When FePt4Pd (P4/mmm) is calculated with DFT (r2SCAN) (remark: doubtful), the volume is 14.8 Å³/atom.

When Cr2Co2Ni3Pt (Fmmm) is calculated with PET-OMat-S (machine-learned potential), the volume is 11.7 Å³/atom.

We ran r²SCAN+D3(BJ) on Zr4SnSe10 (C2/m) and found that its volume is 25.8 Å³/atom.

We ran r²SCAN+rVV10 on perovskite LuGaO₃ and found that its volume is 10.6 Å³/atom.

We ran DFT (r2SCAN) on Ba₂MgBi₂ (Cmc2₁) and found that its volume is 40.6 Å³/atom.

We ran DFT-PBEsol on CuSb (P21/m) and found that its volume is 18.3 Å³/atom.

We ran SevenNet-0 (machine-learned potential) on Ti₄InSiC₂ (P-6m2) and found that its volume is 14.1 Å³/atom.

We ran r²SCAN+D3(BJ) on TaPt₂SeS₄Te (Cm) and found that its volume is 20.9 Å³/atom.